First-principles data

[r²SCAN+rVV10] I/InP(110) with 1.4 I atoms nm⁻² adsorbed on the originally clean surface, reaction 1/2 I2(g) → I(surface), 1.47 nm² supercell (remark: this method missed its lab check on metals): average reaction energy from zero to this coverage = -1.19 eV
[HSE] cubic Y2O3 (Ia-3), F on O's site next to a vacancy of O, charge 0, spin 1/2, about C1 symmetry, nucleus: F with 4 Y at 2.33 to 2.58 Å, part of the defect, 2.58 Å from the atom with the most spin: atomic spin population (Voronoi partitioning) = 0.047 electrons, PAW-sphere s spin population of the atom = 0.001 electrons, atomic p spin population ρp (PAW sphere) = 0.005 electrons
[BEEF-vdW on rescaled rev-vdW-DF2 geometries] one Pt atom filling a single Ti vacancy 1.1 Å beneath the Si/Ti-terminated (0001) facet of Ti₅Si₃ (remark: the same calculation in rev-vdW-DF2 missed its lab check on pure metals): substitutional formation energy E_form (Pt supplied by solid platinum, Ti removed to solid titanium) = 0.06 eV, E_seg (vs. equivalent site 3.8 Å deep, negative when this site is preferred) = -0.12 eV
[collision-limit rate theory on PW6B95-D3(BJ)//ωB97X-D3(BJ)] gas-phase conversion of Ti(NH₂)₃Cl to Ti(NH₂)₄ via protonolysis by NH₃ with release of HCl (remark: the same calculation in ωB97M-V missed its lab check on rates; no saddle was found, and the real rate may be far lower): upper-bound log₁₀[k∞(100 °C)/(cm³ molec⁻¹ s⁻¹)] = -23.8, upper-bound log₁₀[k∞(200 °C)/(cm³ molec⁻¹ s⁻¹)] = -20.6, upper-bound log₁₀[k∞(300 °C)/(cm³ molec⁻¹ s⁻¹)] = -18.5, upper-bound log₁₀[k∞(400 °C)/(cm³ molec⁻¹ s⁻¹)] = -17.0
[r²SCAN] P substituting for Sc at the coincidence interface of Al3Sc(111) with Ta-terminated WC-type TaN(0001), one solute atom per 0.87 nm², matched at 1:4 surface cells, rotated by 0°, TaN strained by -1.6% and -1.6% (remark: not checked against measurements; an idealized interface, with no sites tried inside the TaN; the host has moments that may be an artifact; the conductor would break within itself first): free-surface segregation energy E_seg^FS (solute on the TaN fracture surface, referenced to a substitutional site in bulk Al₃Sc, negative if bound) = -2.92 eV
[rev-vdW-DF2//r²SCAN+rVV10] pyridine adsorbed on chlorinated α-Al2O3(0001), with 5.1 terminal Cl and 5.1 bridging OH per nm², coverage 0.73 per nm², reacted: C5H6N (with H from the surface, unbound) (remark: not checked against measurements; other products may be lower): reactive adsorption energy relative to the gas-phase molecule (negative = exothermic) = -1.73 eV
[r²SCAN ΔSCF] amorphous indium gallium zinc oxide with an atomic ratio of In:Ga:Zn = 1:1:2, hydroxyl's O at an O vacancy holding two H (charge +2) (remark: a learned potential made the glass; without the cell's charged background, about 0.2 eV higher per unit of positive charge; some sites include a lasting rearrangement of the glass): O 1s ⟨ΔEb⟩ over 8 sites (zero at the mean O binding energy of the film without defects) = 1.65 eV, lowest O 1s core-level shift among 8 sites, relative to the mean O 1s binding energy of the defect-free film = 1.12 eV, O 1s chemical shift with respect to the average O 1s binding energy in the defect-free film, highest of 8 sites = 1.98 eV
[PBEsol on HSE06 geometries] monoclinic HfO₂ (P2₁/c), Sc–Y defect pair (Sc_Hf–Y_Hf), charge -1, spin 1/2, about C1 symmetry, nucleus: Hf with 7 O at 2.02 to 2.21 Å, 2.17 Å from the atom with the most spin (remark: this charge is never the stable one): atomic spin population (Voronoi partitioning) = -0.011 electrons
[PBEsol on HSE06 geometries] wurtzite GaN (P6₃mc), Fe–N defect pair (Fe_Ga–Nᵢ), charge -1, spin 3/2, about Cs symmetry, nucleus: Ga with 4 N at 1.91 to 1.98 Å, 3.24 Å from the atom with the most spin, mean of 2 alike: e²qQ/h for ⁶⁹Ga = -12.1 MHz, atomic spin population (Voronoi partitioning) = 0.007 electrons
[LAK on r²SCAN geometries] amorphous ternary oxide containing indium and gallium in a mole ratio of 2 to 1, O atom (bonded to 3 In and 1 Ga; 3.65 Å from the defect) at interstitial H (charge +1; as a hydroxyl; nearest metals In at 2.5 Å, Ga at 2.6 Å, In at 2.6 Å, Ga at 2.8 Å and In at 2.8 Å) (remark: such values missed their lab check; a learned potential made the glass): ¹⁷O quadrupolar coupling constant C_Q = -3.05 MHz
[HSE] N_O point defect close to the interface of amorphous SiO₂ on amorphous InGaZnO₄, 6.5 Å deep in a-InGaZnO₄, measured from interface 1 (remark: one site in one model; the glass itself may hold the carrier; includes a wider rearrangement of the stack; an unsure charge correction; this method missed its lab check): defect level (+5/+4) above EV of a-InGaZnO₄ = 1.88 eV, defect level (+4/-1) above EV of a-InGaZnO₄ = 2.29 eV
[HSE] beta-Si3N4 (P63/m), Si on N's site next to interstitial H, on the N site with 3 Si neighbours at a mean 1.73 Å, net spin 0 μB at charge +2 and 1 μB at charge +1, in a metastable form at charge +1 (remark: one charge is never the lowest (negative U); the pair isn't bound at some charges; such energies were too low in their lab check): classical (Franck-Condon) emission energy for radiative electron capture at charge +2 = 1.78 eV, vertical photoionization energy for electron emission from charge state +1 = 4.26 eV, classical (Franck-Condon) emission energy for radiative hole capture at charge +1 = 1.51 eV, vertical absorption energy for exciting a valence band electron to the defect at charge +2 = 3.98 eV